| Compound | Symmetry | Functional | Elastic constant (C46) [GPa] |
|---|---|---|---|
| SrMg2Cu2 | C2/m | r²SCAN | -2.3 |